Computed values

compound & space group & case & theory & remark & highest Γ-point phonon frequency [cm⁻¹] \\
\hline
rhombohedral GaIn$_3$Se$_2$S$_2$ & R3m & -1.5% [11$\bar{2}$0] uniaxial strain & r2SCAN+D3(BJ) & without LO-TO splitting & 296 \\